Computed values

| crystal | system | theory | remark | isotropic ²⁷Al hyperfine coupling a [MHz] | axial ²⁷Al hyperfine coupling b (A∥ = a + 2b) [MHz] |
|---|---|---|---|---|---|
| α-Al2O3 | C–C defect pair (C_Al–C_Al), charge +3, spin 1/2, about C1 symmetry, nucleus: Al with 5 O at 1.82 to 1.99 Å, 1.99 Å from the atom with the most spin | HSE06 | the isotropic part lacks core polarization | -13.3 | 0.98 |
| wurtzite AlN | O–Ge defect pair (O_N–Ge_Al), charge -1, spin 1/2, about C1 symmetry, nucleus: Al with 4 N at 1.87 to 1.90 Å, 5.04 Å from the atom with the most spin | r2SCAN on HSE06 geometries | this charge is never the stable one; the isotropic part lacks core polarization | 18.1 | 1.13 |